formula, space group, method, calculated fundamental gap including SOC [eV], measured
indium antimonide (InSb), No. 216, hybrid DFT (HSE06), 0.09, "band gap = 0.17 eV (sphalerite, 300 K, direct)"
indium nitride (InN), No. 186, dielectric-dependent hybrid r²SCAN, 0.79, InN (phase not stated): band gap = 0.7 eV (typical value)
PbSe, Fm-3m, hybrid DFT (HSE06), 0.31, "band gap = 0.26 eV (halite, 298 K)"
bismuth telluride (Bi2Te3), No. 166, dielectric-dependent hybrid r²SCAN, 0.27, "Bi2Te3 (rhombohedral, R-3m): band gap = 0.14 eV"